[r2SCAN] rock salt InSe(0 0 1) surface (Fm-3m, No. 225), 8.7 Å film: nearest-neighbor distance averaged over all atoms = 2.922 Å, slab thickness between the outermost nuclei = 6.081 Å, minimum distance between any two atoms = 2.910 Å
[r2SCAN] hexagonal Nb4AlC2As(11-20) surface (P-6m2, No. 187), 8.0 Å film: nearest-neighbor distance averaged over all atoms = 2.279 Å, slab thickness between the outermost nuclei = 7.314 Å, minimum distance between any two atoms = 2.079 Å
[PBEsol] YNiSiN, thin film exposing the (100) face, about 7 Å thick (on the ordered crystal's own axes), with Fe for the outermost Ni: nearest-neighbor distance averaged over all atoms = 2.009 Å, thickness between the outermost atoms = 5.822 Å, shortest interatomic distance between a substituted site and the remainder of the film = 2.258 Å
[PBEsol] hexagonal Ir5Co(10-10) surface (P-62m, No. 189), 8.1 Å film (remark: not the ground state): nearest-neighbor distance averaged over all atoms = 2.534 Å, slab thickness between the outermost nuclei = 6.480 Å, minimum distance between any two atoms = 2.520 Å
[r2SCAN] trigonal MoCo3Si5(11-20) surface (P3m1, No. 156), 3.8 Å film: nearest-neighbor distance averaged over all atoms = 2.259 Å, slab thickness between the outermost nuclei = 2.053 Å, minimum distance between any two atoms = 2.171 Å
[PBEsol] GdCu, (110) film, about 12 Å thick, with Ag for the outermost Cu: nearest-neighbor distance averaged over all atoms = 2.938 Å, thickness between the outermost atoms = 10.06 Å, shortest interatomic distance between a substituted site and the remainder of the film = 2.970 Å
[PBEsol] NiAl2 (Immm), (100) surface, 4.7 Å film: nearest-neighbor distance averaged over all atoms = 2.529 Å, slab thickness between the outermost nuclei = 3.147 Å, minimum distance between any two atoms = 2.435 Å
[r2SCAN] trigonal HgBiAs(11-20) surface (P3m1, No. 156), 6.1 Å film: nearest-neighbor distance averaged over all atoms = 2.820 Å, slab thickness between the outermost nuclei = 4.616 Å, minimum distance between any two atoms = 2.727 Å